First-principles data

[r2SCAN+rVV10] rhombohedral Sb2Te3 in R-3m, tetradymite structure, tensile loading in the [0001] direction, all other stress components relaxed to zero: separation of the antimony–tellurium neighbours most extended by the load at 0% applied tensile strain = 3.172 Å, separation of the antimony–tellurium neighbours most extended by the load at 1% applied tensile strain = 3.174 Å, separation of the antimony–tellurium neighbours most extended by the load at 2.5% applied tensile strain = 3.176 Å, separation of the antimony–tellurium neighbours most extended by the load at 5% applied tensile strain = 3.180 Å, separation of the antimony–tellurium neighbours most extended by the load at 7.5% applied tensile strain = 3.182 Å, separation of the antimony–tellurium neighbours most extended by the load at 8.8% applied tensile strain = 3.183 Å